Calculated properties

When a Br atom (bonded to Si, and to Ru of the surface; one of 3 alike) of intact adsorbed SiBr4 on Ru(0001), with a quarter layer of O in hcp hollows (2×2) (coverage 0.99 per nm²) is calculated with r2SCAN ΔSCF on r2SCAN+rVV10 geometries (remark: not checked against measurements; at best metastable, as a reacted form is lower), the Br 3d5/2 BE shift (after adding the work function of the surface without adsorbates, reference: Br attached to Si in SiBr4 vapor) is -2.04 eV, the Br 3d5/2 BE shift, initial-state part (adsorbate-free surface WF added, reference: Br bonded to Si in gas-phase SiBr4) is 0.57 eV and the Br 3d5/2 BE shift due to final-state effects, referenced to Br bound to Si in SiBr4 vapor (WF of the adsorbate-free surface added to the BE) is -2.61 eV.